## MgZnSe₂ (magnesium zinc selenide) in P4̄m2, substitutional Er on the Mg site (Er_{Mg}), atomically ordered alloy
r2SCAN+rVV10 with HSE06 band edges results
remark: this method missed its lab check
highest stable defect charge state: 1 e
lowest value of q among the stable charge states: 0.00 e

## c-BAs, substitutional Nb on the B site (Nb_{B})
DD-RSH-CAM results
highest stable defect charge state: 1 e